Calculated properties

HgZnSe2 [Cm], +1.5% uniaxial strain along [11-20] | PBEsol (remark: doubtful: it relaxed to a cell whose proportions differ from the given one's by over 8%) | total energy per atom referenced to zero strain 0.841 meV/atom | uniaxial stress σ (positive in tension) 0.752 GPa
gray As [R-3m], -2.4% biaxial strain in the (0001) plane | r2SCAN+D3(BJ) | total energy per atom referenced to zero strain 8.312 meV/atom | half-trace of the in-plane stress tensor (compression negative) -2.047 GPa
SrAg4Zn [P-6m2, no. 187], biaxially strained by +3% in the (0001) plane, cell otherwise fixed | SevenNet-0 (machine-learned potential) | total energy per atom referenced to zero strain 13.01 meV/atom | half-trace of the in-plane stress tensor (compression negative) 2.928 GPa
Rb2TaNbO6 [Imm2, no. 44], +2.25% shear, axes [010] and [100] | PET-MAD-S 1.6 (machine-learned potential) | total energy per atom referenced to zero strain 2.111 meV/atom | shearing stress (τ) 2.206 GPa
SrPbGe2O6 [Fm-3m, no. 225], -0.75% [111] uniaxial strain | PBEsol | total energy per atom referenced to zero strain 0.738 meV/atom | uniaxial stress σ (positive in tension) -2.618 GPa
TiTaIrNi5 [Pmm2], -1% biaxial strain in the (010) plane | r²SCAN | total energy per atom referenced to zero strain 3.069 meV/atom | half-trace of the in-plane stress tensor (compression negative) -4.069 GPa
high-pressure UO3, +3.6% shear, axes [100] and [010] | LDA+U | total energy per atom referenced to zero strain 5.268 meV/atom | shearing stress (τ) 3.509 GPa
Rb2K2ZnP2 [R-3m, no. 166], +3.6% [1-100] uniaxial strain | PBEsol | total energy per atom referenced to zero strain 3.159 meV/atom | uniaxial stress σ (positive in tension) 0.794 GPa
A15 Nb3Au, uniaxial [001] strain of +1.5%, laterally clamped | PET-OMat-S (machine-learned potential) | total energy per atom referenced to zero strain 3.349 meV/atom | uniaxial stress σ (positive in tension) 3.942 GPa
Pt3S3TeSe2 [Cm, no. 8], (001)-plane biaxial strain: -0.8% | PET-OMat-S (machine-learned potential) (remark: doubtful: it relaxed to a cell whose proportions differ from the given one's by over 8%) | total energy per atom referenced to zero strain 0.871 meV/atom | half-trace of the in-plane stress tensor (compression negative) -0.724 GPa
ZrSeS [P-4m2, no. 115], -0.5% [100] uniaxial strain | r²SCAN | total energy per atom referenced to zero strain 0.167 meV/atom | uniaxial stress σ (positive in tension) -0.383 GPa
FeAl [Pm-3m], +3% shear strain between [001] and [110] | MACE-MPA-0 (machine-learned potential) | total energy per atom referenced to zero strain 4.653 meV/atom | shearing stress (τ) 4.265 GPa
InAl3PAs3 [Pmm2], -0.8% uniaxial strain along [001] | r²SCAN | total energy per atom referenced to zero strain 0.348 meV/atom | uniaxial stress σ (positive in tension) -0.581 GPa
TiAgGa [P63/mmc, no. 194], (0001)-plane biaxial strain: +0.5% | PBEsol (remark: doubtful) | total energy per atom referenced to zero strain 0.537 meV/atom
U2Co3Si [P63/mmc, no. 194], (0001)-plane biaxial strain: +1.2% | r²SCAN (remark: doubtful) | total energy per atom referenced to zero strain 3.692 meV/atom | half-trace of the in-plane stress tensor (compression negative) 3.527 GPa
Sb8Se9 [R-3m, no. 166], (0001)-plane biaxial strain: -1% | r2SCAN+D3(BJ) | total energy per atom referenced to zero strain 1.559 meV/atom | half-trace of the in-plane stress tensor (compression negative) -0.909 GPa